* rhombohedral LuGaAl2O6 (space group R3): mBJ conduction-band effective mass 0.44 mₑ
* trigonal Fe3CoPtNi (space group P3m1), (11-20)-oriented surface, 4.0 Å thick film: PET-OMat-S (machine-learned potential) surface energy per unit area 1.88 J m⁻²